DFT results

Task: estimate the r²SCAN result for V at the (11-21)[1-100] symmetric tilt grain boundary in hcp Ru (one solute atom per 0.84 nm²) (remark: not checked against measurements; the host has moments that may be an artifact).
Answer: FS segregation energy with the solute in its most stable site on either fracture surface, substitutional site in bulk Ru as zero (negative = bound) -0.36 eV

Q: What does r²SCAN give for In at the coincidence interface of Ru(0001) with Ti-terminated TiN(111) (one solute atom per 1.01 nm², matched at 16:13 surface cells, rotated by 13.9°, TiN strained by 0.3% and 0.3%) (remark: not checked against measurements; an idealized interface, with no sites tried inside the TiN; the conductor would break within itself first)?
A: The E_seg,FS (solute, bulk Ru substitutional site to Ru fracture surface, negative if bound) is -2.46 eV.